| formula | method | shortest Si-Cu distance (adsorbate Si, surface Cu) [Å] | maximum F–C bond distance in the adsorbate [Å] | length of the longest C-C bond within the adsorbed species [Å] | maximum C–O bond distance in the adsorbate [Å] | maximum O–Si bond distance in the adsorbate [Å] |
|---|---|---|---|---|---|---|
| cyclo[C(CF3)CHC(CF3)OSiO] adsorbed on Cu(111) | rev-vdW-DF2 | 2.24 | 1.36 | 1.51 | 1.34 | 1.74 |